Simulation summary

Crystal, System, Method, Remark, Result
perovskite compound SrTiO₃, Cc phase under +0.5% (111) epitaxial strain, r²SCAN+rVV10, not checked against measurements; its symmetry isn't settled, normalized projection of the VBM onto O atoms 0.98; titanium character of the conduction-band-edge states 0.92; oxygen character of the conduction-band-edge states 0.05
amorphous InGaZnO₄ quenched at 3 K/ps, "O atom (bonded to 1 In, 2 Ga and 1 Zn; 2.96 Å from the defect) at interstitial H (charge -1; as H on metal; nearest metals Zn at 1.6 Å, Zn at 1.8 Å, Ga at 2.8 Å, Ga at 3.0 Å and In at 3.1 Å)", r²SCAN, such values missed their lab check; a learned potential made the glass; usually not the lowest form at this charge, ¹⁷O quadrupole coupling constant (C_Q) -4.15 MHz; EFG asymmetry parameter η 0.67
polar orthorhombic (Pca21) HfO2 with Mg on 3.12% of the cation sites and compensating vacancies on 1.56% of the O sites, "clamped to the polar phase's (111) plane at +3% biaxial strain, in its own lowest orientation, one quasi-random Hf31MgO63 cell", DFT-LDA, not checked against measurements, energy relative to the polar orthorhombic Pca2_1 film 0.0 meV per formula unit
reaction Rh(cod)Cp(g) + 1/2 CH3OH(g) → Rh(s) + cod(g) + CpH(g) + 1/2 HCHO(g), "cod: 1,5-cyclooctadiene", optB88-vdW//rev-vdW-DF2, "this method missed its lab check, putting depositions too far uphill", "reaction energy from total electronic energies 0.73 eV; reaction free energy ΔG(T = 200 °C, p_i = 1 bar for each gas) -0.25 eV; reaction free energy ΔG(T = 300 °C, p_i = 1 bar for each gas) -0.44 eV; reaction free energy ΔG(T = 400 °C, p_i = 1 bar for each gas) -0.63 eV"
third transition state in the aqueous cleavage of the Si-O bond of Si(OH)3-OGa(OH)2(H2O) (a cluster model of a silicate of Ga) by HF, "3 further explicit waters, etchant at 1 mol/L, associative path; at this point: Si-O breaks", B3LYP-D4/C-PCM, -, d(Si–O) for the bond to the leaving group 2.310 angstrom; magnitude of the imaginary vibrational frequency 144 cm-1
"ZrO₂:(Gd,Ta) in the polar Pca2₁ phase, on 3.12% and 3.12% of cation sites respectively", "zero stress, one Zr₃₀GdTaO₆₄ SQS supercell, coherent switching, oxygen moving across the cation planes, Pbcm pathway", r²SCAN, the same calculation in r2SCAN+rVV10 missed its lab check; real films switch at far lower fields, "E_c,int from the path's maximum slope, forward direction 14.6 MV/cm; theoretical intrinsic coercivity from the steepest slope of the polarization-reversal path, backward 14.9 MV/cm"
c-indium sesquioxide, arsenic interstitial, HSE, a lower state may be missing; an unsure finite-size correction; the host's gap may be too narrow; this method missed its lab check, (5+/3+) CTL above the VBM 0.84 eV; (5+/3+) CTL below the CBM 1.77 eV
"acetylacetone (enol) adsorbed on Si(100)-(2×1), with one NH2 and one H on each dimer, and every NH2 on the same side of the row", associative (non-dissociative) adsorption at 0.85 nm⁻², r²SCAN+rVV10, "at best metastable, as a reacted form is lower in r2SCAN+rVV10", shortest H···O hydrogen-bond distance (surface N-H donor) 2.22 angstrom